Computed values

At the PBE0 level, Ni2Ti2SiGe [#115] (remark: doubtful: it includes the strain energy of another functional's geometry) shows an excess enthalpy over a mechanical mixture of F-43m TiNiSi and F-43m TiNiGe of 0.189 meV atom⁻¹.